Q: What does PBEsol give for La2Y2O4TeSe in Amm2 (+2% biaxial strain in the (001) plane, other dimensions held)?
A: The wavenumber of the lowest-lying optical phonon at the Brillouin zone centre (negative if imaginary) is 43.10 cm-1, the one-third of the trace of the high-frequency dielectric tensor is 6.718 and the static refractive index n(0) averaged over directions is 2.592.

Q: What does CHGNet 0.3.0 (machine-learned potential) give for tetragonal Sr₂Mn₂OTe₂F₂ in I4/mmm (under uniaxial strain of -1.5% in the [110] direction)?
A: The wavenumber of the lowest-lying optical phonon at the Brillouin zone centre (negative if imaginary) is 13.05 cm-1.

Q: What does PET-OMat-S (machine-learned potential) give for rhombohedral Mg₆SeTe₅ in R3 ((10-10) in-plane biaxial strain of +2%)?
A: The wavenumber of the lowest-lying optical phonon at the Brillouin zone centre (negative if imaginary) is 42.42 cm-1.

Q: What does r²SCAN give for trigonal ordered AlP₀.₅As₀.₅ in P3m1 ((0001) in-plane biaxial strain of +2.4%, no out-of-plane cell relaxation)?
A: The wavenumber of the lowest-lying optical phonon at the Brillouin zone centre (negative if imaginary) is 97.70 cm-1.

Q: What does SevenNet-0 (machine-learned potential) give for tetragonal HfZrMoPt in P4mm?
A: The wavenumber of the lowest-lying optical phonon at the Brillouin zone centre (negative if imaginary) is 64.17 cm-1.

Q: What does HSE12 give for tetragonal Cu₃Al in I4/mmm?
A: The wavenumber of the lowest-lying optical phonon at the Brillouin zone centre (negative if imaginary) is 140.3 cm-1.

Q: What does HISS+SOC give for tetragonal AgHg₂GaS₄ in I-42m?
A: The wavenumber of the lowest-lying optical phonon at the Brillouin zone centre (negative if imaginary) is 33.39 cm-1.

Q: What does PET-OMAD-S (machine-learned potential) give for rhombohedral K₄CdN₂ in R-3m?
A: The wavenumber of the lowest-lying optical phonon at the Brillouin zone centre (negative if imaginary) is 84.63 cm-1.

Q: What does HSE06 give for tetragonal Hf₂Si in I4/mcm (uniaxially strained by +2% along [110], zero transverse strain)?
A: The wavenumber of the lowest-lying optical phonon at the Brillouin zone centre (negative if imaginary) is 98.38 cm-1.

Q: What does optB88-vdW give for tetragonal Ta₂Si in I4/mcm?
A: The wavenumber of the lowest-lying optical phonon at the Brillouin zone centre (negative if imaginary) is 96.83 cm-1.

Q: What does r²SCAN give for rock-salt InN in Fm-3m (+4.5% shear strain between [110] and [001])?
A: The wavenumber of the lowest-lying optical phonon at the Brillouin zone centre (negative if imaginary) is 280.7 cm-1.

Q: What does HSE06 give for CaCu2Sn2 in C2/m (on the lattice of SrCu2Sn2)?
A: The wavenumber of the lowest-lying optical phonon at the Brillouin zone centre (negative if imaginary) is 90.30 cm-1.